DFT results

| Compound | Space group | Method | Compression modulus [GPa] |
|---|---|---|---|
| Fe3NiP2 | P-62m | DFT-r2SCAN | 180 |
| Sr11In3Ga4 | Fm-3m | DFT-PBEsol | 27 |
| Fe4GaAl3 | P4/mmm | DFT-r2SCAN | 142 |
| silver plumbite | C2/c | DFT-r2SCAN | 48 |
| ZrCu4Ag | F-43m | DFT-r2SCAN | 152 |
| VWNi6 | Pmm2 | DFT-r2SCAN | 254 |
| La3Fe | Pnma | DFT-r2SCAN | 28 |
| TmNi6Si4 | P-6m2 | DFT-r2SCAN | 190 |
| Ga5As3Se3 | Cm | r²SCAN+rVV10 | 54 |
| Mg4TeSe2S | I-42m | DFT-r2SCAN | 48 |
| Sr2Ag3In | Cm | DFT-r2SCAN | 44 |
| Ti3TaC4 | Pm-3m | DFT-r2SCAN | 286 |
| Rh2Cu3 | R-3m | r²SCAN+rVV10 | 211 |
| V2Si4O11 | P-1 | r²SCAN+U | 93 |
| Ba2SiTe4 | P21/m | r²SCAN+rVV10 | 26 |
| ZrNbC2 | R-3m | DFT-PBEsol | 279 |
| La5Si3 | I4/mcm | DFT-r2SCAN | 54 |
| Al2SeS2 | I4_1md | DFT-r2SCAN | 33 |
| Hf2GaC | P63/mmc | DFT-r2SCAN | 150 |
| SrZrP2 | R-3m | DFT-r2SCAN | 81 |
| Gd2(CN2)NBr | Cmmm | DFT-r2SCAN | 89 |
| Ag8Cd | I4/mmm | DFT-r2SCAN | 101 |
| LaAu2AlGe | P4/nmm | DFT-r2SCAN | 104 |
| MgAg5 | P-62m | DFT-r2SCAN | 93 |